An O atom (bonded to 1 In and 3 Zn; to 4 Zn without the defect; 2.21 Å from the defect) at an O vacancy (charge +2; the missing O was bonded to 4 Zn; nearest metals Zn at 2.2 Å, Zn at 2.2 Å, Zn at 2.3 Å, Zn at 2.6 Å and In at 2.9 Å) in amorphous InZnO_x (In/Zn = 1/5) was studied in LAK on r2SCAN geometries (remark: such values missed their lab check; a learned potential made the glass; the sign means little, as η is near 1), where its quadrupole coupling C_Q of ¹⁷O equals 1.72 MHz. An O atom (bonded to 1 In, 2 Ga and 1 Zn at 1.94 to 2.30 Å) in a-In–Ga–Zn–O with cation ratio In:Ga:Zn = 2:3:1 (defect-free, quenched sample 6) was studied in r²SCAN (remark: such values missed their lab check; a learned potential made the glass), where its quadrupole coupling C_Q of ¹⁷O equals 2.59 MHz and its field-gradient asymmetry η equals 0.14. An O atom (bonded to 1 In, 1 Ga and 2 Zn; 2.90 Å from the defect) at an O vacancy holding one H (charge -1; as H on metal; the missing O was bonded to 3 In and 1 Zn; nearest metals In at 2.0 Å, Zn at 2.4 Å, In at 2.4 Å, In at 2.5 Å and Zn at 2.9 Å) in amorphous In-Ga-Zn oxide (In:Ga:Zn = 2:1:3) was studied in HSE06 on r2SCAN geometries (remark: such values missed their lab check; a learned potential made the glass; metals trap two of the electrons, and in HSE06 such forms are almost never as stable as charge +1; includes a lasting rearrangement of the glass), where its quadrupole coupling C_Q of ¹⁷O equals -2.12 MHz. An O atom (bonded to 4 Zn; 3.79 Å from the defect) at an O vacancy (charge +2; the missing O was bonded to 4 Zn; nearest metals Zn at 2.3 Å, Zn at 2.4 Å, Zn at 2.6 Å, Zn at 3.3 Å and Zn at 3.4 Å) in amorphous GaZnO_x (Ga/Zn = 1/5) was studied in HSE06 on r2SCAN geometries (remark: such values missed their lab check; a learned potential made the glass; the sign means little, as η is near 1), where its quadrupole coupling C_Q of ¹⁷O equals 1.06 MHz. An O atom (bonded to 3 Ga at 1.83 to 1.94 Å) in amorphous In-Ga-Zn oxide (In:Ga:Zn = 1:4:1) (defect-free, quenched sample 3) was studied in r²SCAN (remark: such values missed their lab check; a learned potential made the glass), where its quadrupole coupling C_Q of ¹⁷O equals 4.50 MHz and its field-gradient asymmetry η equals 0.81. An O atom (bonded to 3 In and 1 Zn; 3.27 Å from the defect) at interstitial H (charge -1; as a hydroxyl; nearest metals Zn at 2.5 Å, Zn at 2.6 Å, In at 2.7 Å, In at 2.8 Å and In at 2.9 Å) in amorphous InZnO_x (In/Zn = 2/1) was studied in HSE06 on r2SCAN geometries (remark: such values missed their lab check; a learned potential made the glass; metals trap two of the electrons, and in HSE06 such forms are almost never as stable as charge +1; includes a lasting rearrangement of the glass; the sign means little, as η is near 1), where its quadrupole coupling C_Q of ¹⁷O equals 1.79 MHz. Within r²SCAN, an O atom (bonded to 3 Ga; 2.94 Å from the defect) at interstitial H (charge -1; as H on metal; nearest metals Zn at 1.7 Å, Ga at 1.8 Å, Zn at 3.1 Å, Zn at 3.2 Å and Ga at 3.2 Å) in amorphous GaZnO_x (Ga/Zn = 1/1) (remark: such values missed their lab check; a learned potential made the glass; usually not the lowest form at this charge) is found to have a quadrupole coupling C_Q of ¹⁷O of 5.27 MHz and a field-gradient asymmetry η of 0.35. Within LAK on r2SCAN geometries, an O atom (bonded to 2 Ga and 2 Zn; 3.86 Å from the defect) at an O vacancy holding two H (charge 0; as two H on metals; the missing O was bonded to 3 In and 1 Zn; nearest metals Zn at 2.3 Å, In at 2.3 Å, In at 2.4 Å, In at 2.5 Å and In at 3.0 Å) in a-In–Ga–Zn–O with cation ratio In:Ga:Zn = 1:3:6 (remark: such values missed their lab check; a learned potential made the glass) is found to have a quadrupole coupling C_Q of ¹⁷O of -1.65 MHz.